Calculated properties

- O4S2Sc4Se (#38): r2SCAN mean atomic volume 14.5 A^3/atom
- GeMg2Rh (#194): r2SCAN incompressibility 96 GPa
- Ag2MnNiO4 (#10): Boltzmann equation in r²SCAN+U coherence fraction κC/κL at 300 K (r2SCAN+U, BTE) 0.75 %, mean phonon Γ/ω (r2SCAN+U, 300 K) 0.9 %
- MoNbTa2Te8 (#6): r2SCAN bandwidth of hyperbolic dispersion 0.00 eV, C* (CIE L*C*h) 3, CIE 1976 lightness (L*) 68, CIELAB a* 3, CIE b* -1, minimum plasma energy over polarizations 1.46 eV